DFT results

When tetragonal CuFeSc2 [P4/mmm, no. 123] is calculated with r2SCAN meta-GGA, the width of hyperbolic range is 0.00 eV and the mean interband ε2 from 800 to 2500 nm is 20.

When Nb2SiSe4 [P21/c] is calculated with r2SCAN+rVV10, the formation energy is -0.90 eV/atom.

We ran r2SCAN meta-GGA on tetragonal Nb2TaTi [P4/mmm, no. 123] and found that its formation energy is 0.05 eV/atom.

We ran r2SCAN meta-GGA on orthorhombic SnCuAs2 [Pmn21, no. 31] and found that its mean interband ε2 from 800 to 2500 nm is 16.